Computed values

At the DFT (r2SCAN) level, LiAuSn in P63/mmc, No. 194 shows a formation energy of -0.4 eV per atom.
According to DFT (r2SCAN), Pb4Lu2O7 in P21 has a formation energy of -2.2 eV per atom.